Q: What does DD-r²SCANH give for monoclinic AlHF₂ (C2/c)?
A: The minimum direct energy gap less the fundamental gap with the dielectric-dependent hybrid DD-r²SCANH is 0.00 eV.

Q: What does DD-r²SCANH with spin-orbit coupling give for monoclinic Cs₂Sn₂Se₅ (cesium tin selenide) (C2/c)?
A: The minimum direct energy gap less the fundamental gap with the dielectric-dependent hybrid DD-r²SCANH is 0.10 eV.

Q: What does DD-r²SCANH give for HoCuW2O8 (P2/c) (remark: 4f levels left out)?
A: The minimum direct energy gap less the fundamental gap with the dielectric-dependent hybrid DD-r²SCANH is 0.19 eV.

Task: estimate the DD-r²SCANH with spin-orbit coupling result for LiCd2GaS4 (I-42m).
Answer: minimum direct energy gap less the fundamental gap with the dielectric-dependent hybrid DD-r²SCANH 0.00 eV